formula	space group	case	method	remark	result
elementary step CCHCHCCHO* + * → CHCHCCHO* + C* on Ir(111)	-	-	RPBE//rev-vdW-DF2	not checked against measurements	ΔE_rxn (species adsorbed separately) 0.19 eV
amorphous ternary oxide containing indium and zinc in a mole ratio of 5 to 1	-	O atom (bonded to 3 In; 3.52 Å from the defect) at interstitial H (charge -1; as H on metal; nearest metals In at 1.9 Å, In at 2.0 Å, In at 2.7 Å, In at 2.9 Å and In at 3.4 Å)	LAK on r2SCAN geometries	such values missed their lab check; a learned potential made the glass; usually not the lowest form at this charge; includes a lasting rearrangement of the glass	oxygen-17 quadrupolar coupling C_Q 3.16 MHz
free-standing TiO₂(100) (α-PbO₂-type parent phase, Pbcn, No. 60, thickness of 2 cation layers)	-	indexed on a 4.5 × 5.5 × 4.9 Å cell, bare	r2SCAN+rVV10	not checked against measurements; these methods wrongly put other TiO2 phases below rutile	excess energy of the underlying bulk polymorph over bulk rutile (P42/mnm) -26.6 meV per cation
amorphous InGaZnO₄ cooled from the melt at 270 K/ps	-	Zn atom (bonded to 5 O; 3.86 Å from the defect) at an O vacancy holding two H (charge +2; as one H on metal and a hydroxyl; the missing O was bonded to 2 In and 2 Ga; nearest metals Ga at 1.8 Å, In at 2.0 Å, Ga at 2.4 Å, In at 2.6 Å and In at 3.7 Å)	HSE06 on r2SCAN geometries	such values missed their lab check; a learned potential made the glass; the sign means little, as η is near 1	⁶⁷Zn NQCC (C_Q) -13.2 MHz
atomic O adsorbed on the clean GaP(110) surface	-	coverage 0.80 per nm²	ωB97M-V//r2SCAN+rVV10	the same calculation in r2SCAN+rVV10 missed its lab check; a bond of the surface opens	E_ad (negative values indicate attraction to the surface) -4.66 eV; E(adsorbate/surface) − E(surface) − ½E(O₂) -1.98 eV
MoO₂Cl₂ + HI → MoO(OH)Cl₂I (addition, gas phase)	-	-	transition-state theory with Eckart tunneling on CCSD(T)//ωB97X-D3(BJ)	not checked against measurements; may be far slower at low pressure; its basis overbinds saddles with such heavy atoms, so the barrier is probably too low	log₁₀ of the rate coefficient in cm³ molecule⁻¹ s⁻¹ at 100 °C in the high-pressure limit -23.2; log₁₀ of the rate coefficient in cm³ molecule⁻¹ s⁻¹ at 200 °C in the high-pressure limit -21.2; log₁₀ of the rate coefficient in cm³ molecule⁻¹ s⁻¹ at 300 °C in the high-pressure limit -19.8; log₁₀ of the rate coefficient in cm³ molecule⁻¹ s⁻¹ at 400 °C in the high-pressure limit -18.9
lone V atom on a substrate-free pristine 1T-HfS₂ single layer	-	where it lands	r2SCAN+rVV10	-	Q_B(V) 1.21 e; minimum V–S distance 2.27 Å; minimum V–Hf distance 3.12 Å
amorphous mixed oxide of indium, gallium and zinc in the atomic proportions 5:1:3	-	O atom (bonded to 2 In and 1 Zn; 3.05 Å from the defect) at interstitial H (charge -1; as a hydroxyl; nearest metals Zn at 2.6 Å, In at 2.8 Å, In at 2.9 Å, In at 3.1 Å and In at 3.1 Å)	HSE06 on r2SCAN geometries	such values missed their lab check; a learned potential made the glass; metals trap two of the electrons, and in HSE06 such forms are almost never as stable as charge +1; includes a lasting rearrangement of the glass	oxygen-17 quadrupolar coupling C_Q 5.01 MHz
CoSi2	Fm-3m	Zn on Si's site	PBEsol + defect scattering theory	not checked against measurements	dρ_0/dc (c → 0) 6.41 μΩ cm per at.%
reaction GeF₄(thf)(g) + e⁻ → GeF₃(thf)(g) + F⁻(g)	-	thf: tetrahydrofuran	ωB97M-V//ωB97X-D3(BJ)	not checked against measurements	thermochemical threshold at 0 K 1.90 eV
amorphous SiO₂ surface bearing 4.1 OH groups per nm²	-	reaction O-H* + HfCp(OMe)3 → O-Hf(C5H5)(OMe)2* + MeOH (HfCp(OMe)3 = (cyclopentadienyl)trimethoxohafnium) at a full inhibitor layer of bis(dimethylamino)dimethylsilane (bound by SiMe2(NMe2)2 + H* → SiC4H12N* + C2H7N; 2.1 per nm²), less one molecule per cell,, 1.45 nm² cell, gas at 10 Pa	transition-state theory on r2SCAN+rVV10	not checked against measurements; one patch of a glass that a learned potential made; the reference layer relaxed to a lower form; the slab has a lower form; with estimated vibrations	Arrhenius activation energy referenced to the adsorbed state at 250 °C 0.19 eV; log10 of the forward prefactor in s⁻¹ at 250 °C, with the adsorbed state as the initial state 9.1; log10 of the forward rate constant from the adsorbed state (s⁻¹) at 250 °C 7.3; log10 of the reverse rate constant in s⁻¹ at 250 °C 10.1; log10 of the reaction probability at 250 °C -3.6
the reaction Rh(acac)(CO)2* → Rh(CO)2* + acac* on Rh(111) precovered with 10.2 Si per nm²	-	1.57 nm² cell, acac: acetylacetonate	harmonic transition-state theory on RPBE//rev-vdW-DF2	may be too fast, as any rise to the separated fragments isn't counted	log10(k_1/s⁻¹), forward step, T = 200 °C 10.1; log10(k_1/s⁻¹), forward step, T = 300 °C 10.7; log10(k_1/s⁻¹), forward step, T = 400 °C 11.1; base-10 logarithm of the reactive sticking coefficient at 300 °C 0.0
gaseous FeF2(CO)2⁺	-	sextet, cation of: dicarbonyldifluoroiron	r2SCAN-D4//ωB97X-D3(BJ)	a ground state's spin is unsure	ΔE_el(sextet → quartet) -0.17 eV
bare Ru(0001)	-	surface Ru atom (bonded to 9 Ru, and to N and C of the adsorbate; 0.1 Å above the adsorbate-free surface's top heavy atom) beside intact adsorbed imidazole, coverage 0.99 per nm²	r2SCAN on r2SCAN+rVV10 geometries	-	net Bader charge of the ruthenium atom in the ground state 0.14 e; Bader charge of Ru with the core hole (hole charge included) -0.15 e
bare AlN(10-10)	-	surface Al atom (bonded to 3 N, and to C of the adsorbate; level with the adsorbate-free surface's top heavy atom) beside reacted AlMe3 (split into C2H6Al (on Al and N) and CH3 (on Al)), coverage 1.08 per nm²	r2SCAN+rVV10	other products may be lower	d_min(Al–N) 1.85 Å; d_max(Al–N) 1.89 Å; Al–C(ads) bond length 2.11 Å
bare W(110) vs. amorphous Si₃N₄, NH₂ and NH densities 4.3 and 4.3 nm⁻²	-	initial uptake of tris(dimethylamino)silane after the inhibitor (dimethylamino)trimethylsilane (100 Pa; a full layer wherever it stays), precursor at 10 Pa	transition-state theory on r2SCAN+rVV10 (no better than guessing on published processes)	this method missed its lab check on sticking probabilities; first steps on ideal surfaces, not a film's selectivity; one patch of a glass that a learned potential made; the limits are for a further step that takes 1 s or no time; the reference surface relaxed to a lower form; the slab has a lower form; this approach missed its lab check on selectivity; uptake on W(110) may be too high	lower limit of log10 of the uptake-rate ratio W(110)/Si₃N₄ at 150 °C -15.2; lower limit of log10 of the uptake-rate ratio W(110)/Si₃N₄ at 250 °C -15.1; lower limit of log10 of the uptake-rate ratio W(110)/Si₃N₄ at 350 °C -15.0; upper bound on log10 of the uptake-rate ratio, W(110) to Si₃N₄, at 150 °C -3.9; upper bound on log10 of the uptake-rate ratio, W(110) to Si₃N₄, at 250 °C -3.4; upper bound on log10 of the uptake-rate ratio, W(110) to Si₃N₄, at 350 °C -3.1
Si0.5Ge0.5(100)-(2×1), with one H on each dimer atom	-	O atom (in C4H12HfO4; bonded to C and Hf; O-C 1.40 Å, O-Hf 1.92 Å; one of 2 alike) of reacted Hf(OMe)4 (inserted into a surface Ge-Si bond), coverage 0.82 per nm²	HSE06 ΔSCF on r2SCAN+rVV10 geometries	its lab check passed, but had no case like this; one random arrangement of the alloy; other products may be lower	O 1s core ionization energy (relative to the vacuum level of the surface with no adsorbate, calibrated using one experimental peak) 536.41 eV
Hf(SiH₃)Cl₂⁻ + Cl dissociation channel of electron attachment to an isolated Hf(SiH₃)Cl₃ molecule	-	-	PBE0-D3(BJ)//ωB97X-D3(BJ)	not checked against measurements; a ground state's spin is unsure	thermochemical threshold at 0 K 3.99 eV
O in place of one Si atom 1.9 Å below the Si-terminated NbSi2(10-12) surface	-	O relaxes off the site	BEEF-vdW on rescaled rev-vdW-DF2 geometries	the same calculation in rev-vdW-DF2 missed its lab check on pure metals; metastable, as a structure with a displaced host atom lies lower	energy to replace one silicon atom with oxygen, using gaseous H₂O minus H₂ as the source and solid silicon as the sink 1.68 eV; E_seg (vs. equivalent site 4.1 Å deep, negative when this site is preferred) -1.19 eV
an isolated pair of neutral K and Au atoms	-	lowest electronic state found, relative to the separate atoms	scalar-relativistic CCSD(T)	not checked against measurements; less sure, as one determinant describes the pair poorly	potential energy of interaction with the atoms 0.5 Å apart 2060.0 eV
isolated Mo atom on free-standing Stone-Wales-defected graphene	-	-	rev-vdW-DF2 on r2SCAN+rVV10 geometries	not checked against measurements; assumes that the spin changes freely	through-sheet diffusion barrier from where the atom lands 2.73 eV
substrate-free 1L 2H-MoTe₂ with one O adatom	-	-	HSE06	a charge is only barely stable	thermodynamically stable charge state with the Fermi level at mid-gap 0.00 e; highest thermodynamically stable charge state 0.00 e; lower end of the range of stable charges -1 e
BH₃ on clean Co(0001)	-	coverage 1.19 per nm², intact	vdW-DF2	-	shortest B(adsorbate)-Co(surface) bond length 2.13 Å
SiH₃F_ad → SiH₂F_ad + H_ad on IrSi (011) (Si-terminated, axes b < a < c)	-	-	RPBE//rev-vdW-DF2	not checked against measurements	ΔE_rxn (species adsorbed separately) -1.41 eV